O vacancy with added S near the amorphous HfO2/amorphous In2O3 interface, 2.4 Å into the amorphous In2O3 from interface 1 by TASK (remark: one site in one model; a metastable level in HSE06; the glass itself may hold the carrier; includes a wider rearrangement of the stack; its depth differs with its charge; the same calculation in HSE06 missed its lab check) → transition level above valence band of amorphous In2O3 (+2/+1) 1.86 eV, transition level above valence band of amorphous In2O3 (+1/0) 0.31 eV